Simulation summary

| formula | system | theory | remark | result |
|---|---|---|---|---|
| otherwise clean Si(001)-2×1 | reaction PH2* → PH* + H* (decomposition of an adsorbed fragment; the group's H moves to a surface Si atom that is two bonds from its site, and its P atom bonds to a surface Si atom that is two bonds from its site) at the two atoms of one dimer (Ge-PH2 and Ge-H), 2.36 nm² cell | transition-state theory on r2SCAN+rVV10 | this method missed its lab check on barriers; a bare dimer is flat rather than buckled in some state | log k (base 10, s⁻¹), 400 °C 6.8; log k (base 10, s⁻¹), 600 °C 8.1; log k (base 10, s⁻¹), 800 °C 9.0; log k (base 10, s⁻¹), 1000 °C 9.6 |
| 4H-SiC(000-1), otherwise H-terminated | reaction PH2* → PH* + H* (decomposition of an adsorbed fragment; the group's H moves to a surface C atom that is two bonds from its site) at two neighbouring top atoms (C-PH2 and bare C), surface cell area 0.98 nm² | transition-state theory on RPBE//r2SCAN+rVV10 | r2SCAN+rVV10 missed its lab check on barriers | log k (base 10, s⁻¹), 1100 °C 11.4; log k (base 10, s⁻¹), 1350 °C 11.6; log k (base 10, s⁻¹), 1600 °C 11.8 |
| hydroxylated α-cristobalite SiO2(101) (4.9 OH/nm², single silanols) | etch step (*O)3SnF + HF(g) → (*O)2SnF2···*OH (HF adding across the Sn-O back bond; Sn in place of the reacting Si atom), 1.63 nm² supercell | transition-state theory on HSE06-D3(BJ)//r2SCAN+rVV10 with a ωB97M-V cluster correction | r2SCAN+rVV10 missed its lab check on barriers; a lower adsorbed state, with the proton already passed, may exist | log10 of the rate constant in s⁻¹ for reaction from the adsorbed state at 25 °C 8.3; log10 of the rate constant in s⁻¹ for reaction from the adsorbed state at 250 °C 10.4; log10 of the rate constant in s⁻¹ for reaction from the adsorbed state at 600 °C 11.5 |
| dimerized Si(100)-(2×1) with one NH2 at the same end of every dimer in the row and one H at the opposite end | etch step (*Si)2(*SiH)Si(NH2) + H2O(g) + H2O(g) → (*Si)2(*SiH)Si(OH) + H2O(g) + NH3(g) (H2O replacing NH2, with a second H2O as the proton's relay), 1.18 nm² supercell | transition-state theory on RPBE//r2SCAN+rVV10 | r2SCAN+rVV10 missed its lab check on barriers | log10 of the rate constant in s⁻¹ for reaction from the adsorbed state at 25 °C -4.8; log10 of the rate constant in s⁻¹ for reaction from the adsorbed state at 250 °C 1.6 |
| β-Si3N4(0001) with 6.0 NH2 and 6.0 NH per nm² | etch step (*N)ZrF3 + HF(g) → *NH + ZrF4(g) (HF breaking the last Zr-N back bond; once the site has reacted with 2 HF; Zr in place of the reacting Si atom; the site also has a dative bond to *NH2), 1.50 nm² cell | transition-state theory on HSE06-D3(BJ)//r2SCAN+rVV10 with a ωB97M-V cluster correction | r2SCAN+rVV10 missed its lab check on barriers; a lower adsorbed state, with the proton already passed, may exist; the products lie above the transition state | log10 of the rate constant in s⁻¹ for reaction from the adsorbed state at 25 °C -4.7; log10 of the rate constant in s⁻¹ for reaction from the adsorbed state at 250 °C 2.7; log10 of the rate constant in s⁻¹ for reaction from the adsorbed state at 600 °C 6.6 |
| unpassivated Rh(111) surface | reaction OH* → O* + H* (ligand's decomposition on a metal; following H2O → OH* + H), surface cell area 0.99 nm² | transition-state theory on RPBE//r2SCAN+rVV10 | its electronic state is in doubt; r2SCAN+rVV10's magnetism here may be an artefact | log k (base 10, s⁻¹), 100 °C 1.9; log k (base 10, s⁻¹), 200 °C 4.3; log k (base 10, s⁻¹), 300 °C 5.9; log k (base 10, s⁻¹), 400 °C 7.0 |
| AlN(10-10) surface with every top-layer Al capped by one NH2 and every top-layer N capped by one H | reaction N-H* + Hf(NEtMe)4 → N-Hf(NEtMe)3* + HNEtMe (first ligand exchange), surface cell area 0.93 nm² | transition-state theory on rev-vdW-DF2//r2SCAN+rVV10 | r2SCAN+rVV10 missed its lab check on barriers; crowded by its periodic images | log10 of the rate constant in s⁻¹ from the adsorbed state at 100 °C 3.5; log10 of the rate constant in s⁻¹ from the adsorbed state at 200 °C 5.4; log10 of the rate constant in s⁻¹ from the adsorbed state at 300 °C 6.7; log10 of the rate constant in s⁻¹ from the adsorbed state at 400 °C 7.6 |
| (111)-oriented silver with a clean surface | etch step HBr(g) → Br (on 3 Ag) + H (on 3 Ag) (HBr breaking its H-Br bond), surface unit cell of 1.15 nm² | transition-state theory on r2SCAN+rVV10 | not checked against measurements | log10 of the rate constant (s⁻¹) from the adsorbed state at 25 °C 10.7; log10 of the rate constant (s⁻¹) from the adsorbed state at 250 °C 11.3; log10 of the rate constant (s⁻¹) from the adsorbed state at 600 °C 11.7 |